Calculated properties

diamond cubic silicon, Au in an interstitial position, total magnetic moment 1 μB for q = 0 and 0 μB for q = -1, metastable configuration at q = -1 by r2SCAN meta-GGA (remark: one charge is never the lowest (negative U); one charge would lose its carrier to a band) -> mass-weighted displacement ΔQ between the charge states (0/-1) 0.23 amu^½ Å, largest displacement of an atom between the charge states (0/-1) 0.01 Å
unimolecular gas-phase decomposition of Si₂H₅(NiPr₂) to SiH₂(NiPr₂) + SiH₃, parent molecule: (diisopropylamino)disilane by CCSD(T)//ωB97X-D3(BJ) (remark: not checked against measurements) -> bond dissociation energy at 0 K 3.13 eV
clean TiN(100), reaction Hf(NMe2)4 → C8H23HfN4* + H* (by C-H scission, on the surface's metal atoms; Hf(NMe2)4 = tetrakis(dimethylamido)hafnium) at a full inhibitor layer of aniline (bound by aniline → C6H6N* + ½ H2; 4.5 per nm²), simulation cell cross-section 1.78 nm² by optB88-vdW//r2SCAN+rVV10 (remark: not checked against measurements; from a constrained structure, not a true saddle; its electronic state is in doubt) -> activation barrier (from the adsorbed state) 3.45 eV
gaseous AsCl2(OEt), name: dichloro(ethoxy)arsine by PBE0-D3(BJ)//ωB97X-D3(BJ) (remark: not checked against measurements; the ion is at best metastable) -> adiabatic ionization energy 9.70 eV